DFT results

Q: What does optPBE-vdW give for a V$_{As}$ (q = 0) center (site 1 of 3) in Ga$_{9}$NAs$_{8}$ (space group P31m) (36-atom host supercell)?
A: The theoretical E$_{LUMO}$ − E$_{HOMO}$ is 0.000 eV.

Task: estimate the LDA result for a 2D form of VTeI (space group P2$_{1}$/m) (2 monolayers).
Answer: ionisation energy 4.9 eV

Task: estimate the HSE06+D3(BJ) result for RhSb$_{3}$S$_{8}$ (space group R$\bar{3}$m).
Answer: theoretical bandgap energy 0.0 eV

Q: What does WC give for Ca8Zn6CdIn (space group Cmmm) (remark: doubtful: it includes the strain energy of another functional's geometry)?
A: The excess enthalpy over a mechanical mixture of I4/mmm Ca$_{4}$Zn$_{3}$In and I4/mmm Ca$_{4}$Zn$_{3}$Cd is 0.100 meV atom⁻¹.

Q: What does MS0 give for a Se$_{N}$ center (next to 1 C) in copper(I) dicyanamide (CuC$_{2}$N$_{3}$) (space group Cmcm) (1 out of 24)?
A: The theoretical largest eigenvalue gap in the neighborhood of the Fermi level is 0.827 eV and the theoretical E$_{LUMO}$ − E$_{HOMO}$ is 0.827 eV.

Q: What does PBEsol give for Y3Te2Se (space group I4/mmm)?
A: The volume per atom is 27 A^3/atom.

Q: What does r2SCAN give for a Sr$_{La}$ center in rhombohedral lanthanum gallate (1 out of 8)?
A: The lattice parameter a is 5.537 angstrom, the c-axis length is 13.32 angstrom, the average bond length at the dopant site (3 nearest neighbors) is 2.507 angstrom and the per-atom volume change ΔV/V$_{0}$ is -0.030 %.

Q: What does HISS+SOC give for the (100) surface plane of InGa$_{4}$Sb$_{5}$ (space group I$\bar{4}$) (slab thickness = 14.7 Å)?
A: The CBM depth below vacuum is 3.9 eV.

Q: What does PBEsol+SOC give for the (100) surface plane of UAsTe (space group P4/nmm) (slab thickness = 8.1 Å)?
A: The average DOS within approximately ±0.2 eV of the Fermi level is 2.009 states/eV per atom, the largest single-site spin moment (m$_{max}$) is 1.741 μB and the maximum absolute local orbital moment is 2.696 μB.

Task: estimate the r2SCAN result for Cs$_{4}$RbCuSb$_{2}$ (space group R$\bar{3}$m).
Answer: theoretical smallest direct gap 1.388 eV

Task: estimate the PBEsol result for HfAuAl (space group P$\bar{6}$2m).
Answer: E$_{f}$ -0.6 eV per atom

Task: estimate the PBEsol result for MgHf$_{2}$Ir$_{3}$ (space group P4/mmm).
Answer: incompressibility 175 GPa

Q: What does SCAN+rVV10 give for a V$_{Rh}$ (q = 0) center in Mg$_{2}$ZrRh (space group C2/m) (32-atom cell, μ$_{i}$ = μ$_{i}$(pure element)) (remark: doubtful: it includes the strain energy of another functional's geometry)?
A: The formation energy is 2.5 eV.

Q: What does r2SCAN give for the (11$\bar{2}$0) surface plane of Ba$_{2}$Pt$_{6}$AlP (space group R$\bar{3}$m) (slab thickness = 9.8 Å)?
A: The average DOS within approximately ±0.2 eV of the Fermi level is 0.541 states/eV per atom.

Task: estimate the r2SCAN result for the (100) surface plane of LaCoIrGe$_{2}$ (space group I$\bar{4}$m2) (slab thickness = 6.1 Å).
Answer: average DOS within approximately ±0.2 eV of the Fermi level 0.550 states/eV per atom

Q: What does PBEsol0 give for Ba$_{3}$CaSe$_{4}$ (space group Cmmm)?
A: The theoretical largest eigenvalue gap in the neighborhood of the Fermi level is 3.347 eV and the theoretical E$_{LUMO}$ − E$_{HOMO}$ is 3.347 eV.

Q: What does r2SCAN give for a W$_{Ga}$ center in wurtzite gallium arsenide (1 out of 24)?
A: The lattice parameter a is 3.998 angstrom, the c-axis length is 6.597 angstrom, the average bond length at the dopant site (4 nearest neighbors) is 2.444 angstrom and the per-atom volume change ΔV/V$_{0}$ is 0.448 %.

Task: estimate the PBEsol result for a Mo$_{W}$ center in Ta$_{3}$W$_{2}$ (space group I4/mmm) (1 out of 10).
Answer: substitution energy E$_{sub}$ -0.2 eV

Task: estimate the PET-OMAD-S (machine-learned potential) result for V$_{8}$O (space group P4$_{2}$/mnm).
Answer: Hill-averaged shear modulus G$_{H}$ 57.54 GPa, E$_{VRH}$ 157.2 GPa, C$_{11}$ 267.7 GPa, C$_{12}$ 168.2 GPa, C$_{13}$ 150.4 GPa and C$_{33}$ 279.1 GPa

Task: estimate the r2SCAN result for a Mn$_{Cr}$ center in CrHfCN (space group Cm) (1 out of 8) (remark: doubtful).
Answer: total magnetic moment per cell 0.500 μB and largest single-site spin moment (m$_{max}$) 3.110 μB

Q: What does HISS give for Li substituting for Zn (next to 4 S) in Mg2Zn2S3Se (space group R3m) (1 in 8)?
A: The theoretical E$_{LUMO}$ − E$_{HOMO}$ is 0.000 eV.

Task: estimate the LDA result for a Nb$_{Pt}$ center in TiSnPt$_{2}$Se$_{8}$ (space group P$\bar{1}$) (1 out of 4) (remark: doubtful: it includes the strain energy of another functional's geometry).
Answer: substitution energy E$_{sub}$ -0.3 eV

Task: estimate the PBEsol result for the (11-20) surface of Zr2Ni3Sn2 (space group R3m) (4.3 Å film).
Answer: electron work function 4.1 eV

Q: What does MACE-MPA-0 (machine-learned potential) give for Sc$_{3}$Ni$_{4}$Ge$_{2}$Si$_{2}$ (space group Immm)?
A: The E$_{f}$ is -0.8 eV per atom.